First-principles data

Hg₂MnReO₆ in Fm-3m
functional: PBE
remark: not the ground state; doubtful: the cell and its end members may not have kept one structure
energy of mixing from HgReO3 and HgMnO3 in the Pm-3m structure: -70.32 meV/atom